Computed values

compound  space group  case  functional  remark  (2+/0) transition level above the valence band [eV]  (2+/0) transition level below the conduction band [eV]
Bi4Se3S3  Pmc21  S on Se's site, site 2a at 0 0.38 0.54  r²SCAN+rVV10 with HSE06 band edges  further charges may be stable  0.38  1.30